Computed values

compound; system; method; remark; highest occupied energy level in the top half of the slab with respect to vacuum [eV]; E_CBM − E_vac for the slab's top half [eV]
a rearranged form of amorphous SiO2 with OH, after replacing 4.1 OH per nm² by F; 1.45 nm² cell; HSE06//r2SCAN+rVV10; "a rebuilt layer, which a real surface needn't reach; one patch of a glass that a learned potential made"; -10.06; -1.75
GaN (0001) face bearing H2O on one in four first-layer Ga atoms and OH on all the others, once it has adsorbed 5.7 HCl/nm²; 1.05 nm² slab cell; r2SCAN+rVV10; "a rebuilt layer, which a real surface needn't reach; the polar slab has an unscreened field; the starting surface has a lower form"; -7.31; -3.69
rearranged OH-bearing amorphous Al2O3 surface at an adsorbed HF coverage of 5.4 nm⁻²; 1.11 nm² slab cell; HSE06//r2SCAN+rVV10; "a rebuilt layer, which a real surface needn't reach; one patch of a glass that a learned potential made"; -7.43; -1.79
Cl adsorbed on clean AlN(10-10), coverage 6.5 nm⁻²; 0.93 nm² slab cell; r2SCAN+rVV10; a rebuilt layer, which a real surface needn't reach; -6.78; -4.28